First-principles data

compound & symmetry & case & functional & substitutional energy [eV] \\
\hline
Sr5As3 & P63/mcm & Si substituting for As, 1 in 12 & PET-MAD-S 1.6 (machine-learned potential) & 2.02 \\
AgGaSe2 & P-4m2 & substitutional Al impurity at the Ga site, site fraction 1/8 & MACE-MPA-0+D3(BJ) (machine-learned potential) & -0.60 \\